* Si(100)-(2×1) with every dimer capped by one NH2 and one H, the NH2 groups aligned on one side of the row, surface Si atom (bonded to N and Si, and to 2 O of the adsorbate; 0.9 Å below the adsorbate-free surface's top heavy atom) beside reacted RuO4 (split into ORu (on Si) and 3 × O (on Si)), coverage 0.85 per nm²: HSE06 ΔSCF on r2SCAN+rVV10 geometries (remark: its lab check passed, but had no case like this; other products may be lower) Si 2p3/2 binding energy (referenced to the vacuum level of the adsorbate-free surface, calibrated to one measured line) 105.50 eV, Si 2p3/2 BE shift from the substrate signal 2.15 eV
* bare β-Si3N4(10-10), surface Si atom (bonded to 3 N; 0.1 Å below the adsorbate-free surface's top heavy atom; one of 2 alike) beside reacted WF6 (split into F4W (on N) and 2 × F (on Si)), coverage 0.76 per nm²: HSE06 ΔSCF on r2SCAN+rVV10 geometries (remark: its lab check passed, but had no case like this; other products may be lower) Si 2p3/2 binding energy (referenced to the vacuum level of the adsorbate-free surface, calibrated to one measured line) 108.64 eV, Si 2p3/2 BE shift from the substrate signal 1.20 eV